Computed values

PBE-1/2 on C 2p and O 2p predicts that Tm2CO (space group R-3m) (shells: C 2p O 2p) (remark: 4f levels left out) has a band gap in PBE-1/2 on C 2p and O 2p of 1.22 eV.